DFT results

* Sc₂V₄Zn₃N₃ in C2/c, monoclinic: r²SCAN average net Bader charge per Sc atom 1.62 e, average net Bader charge per V atom 1.14 e, average net Bader charge per Zn atom -0.81 e, average net Bader charge per N atom -1.78 e
* La₃Ni₂Si₃ in Cmcm, orthorhombic: r²SCAN average net Bader charge per La atom 1.33 e, average net Bader charge per Ni atom -0.84 e, average net Bader charge per Si atom -0.77 e
* TiFe2Ir in P4/mmm: r²SCAN average net Bader charge per Ti atom 1.45 e, average net Bader charge per Fe atom 0.08 e, average net Bader charge per Ir atom -1.60 e
* Mn2Rh5GeB2 in P4/mbm: r²SCAN average net Bader charge per Mn atom 0.98 e, average net Bader charge per Rh atom -0.47 e, average net Bader charge per Ge atom 0.35 e, average net Bader charge per B atom 0.01 e
* RbYSnTe3 in P21/m: r2SCAN+rVV10 average net Bader charge per Rb atom 0.80 e, average net Bader charge per Y atom 1.87 e, average net Bader charge per Sn atom 0.49 e, average net Bader charge per Te atom -1.05 e
* Zr₃MnSi₂ in Pnma, orthorhombic: r²SCAN average net Bader charge per Zr atom 1.17 e, average net Bader charge per Mn atom -0.11 e, average net Bader charge per Si atom -1.70 e
* TlGeBrF₂ in P2₁/m, monoclinic: r2SCAN+rVV10 average net Bader charge per Tl atom 0.82 e, average net Bader charge per Ge atom 1.33 e, average net Bader charge per Br atom -0.61 e, average net Bader charge per F atom -0.77 e
* In₃Ga₄Sn₄ in Amm2, orthorhombic: r²SCAN average net Bader charge per In atom 0.14 e, average net Bader charge per Ga atom -0.09 e, average net Bader charge per Sn atom -0.02 e
* YAl in Pbcm: r²SCAN average net Bader charge per Y atom 1.35 e, average net Bader charge per Al atom -1.35 e
* RbLiBeTe₂ in I4̄m2, tetragonal: r2SCAN+rVV10 average net Bader charge per Rb atom 0.80 e, average net Bader charge per Li atom 0.86 e, average net Bader charge per Be atom 1.51 e, average net Bader charge per Te atom -1.58 e
* ScIrGa5 in P4/mmm: r²SCAN average net Bader charge per Sc atom 1.45 e, average net Bader charge per Ir atom -1.47 e, average net Bader charge per Ga atom 0.00 e
* YbTa2B6 in P6/mmm: r²SCAN average net Bader charge per Yb atom 1.27 e, average net Bader charge per Ta atom 1.59 e, average net Bader charge per B atom -0.74 e